Simulation summary

DFT-PBEsol run on AuAg9In2 (P4/mmm) (remark: doubtful) finished: density of states within about 0.4 eV of the Fermi level = 0.261 states/eV per atom
DFT (LDA) run on GaCCl (P-3m1), neutral H interstitial, 24-atom cell finished: density of states within about 0.4 eV of the Fermi level = 0.127 states/eV per atom
DFT-PBEsol run on Ba2LaCu3O7 (Pmmm), point defect N_O (site 2 of 4), 14.3% N finished: density of states within about 0.4 eV of the Fermi level = 0.421 states/eV per atom
SCAN run on Co2HfSi2 (I4/mmm) finished: density of states within about 0.4 eV of the Fermi level = 0.443 states/eV per atom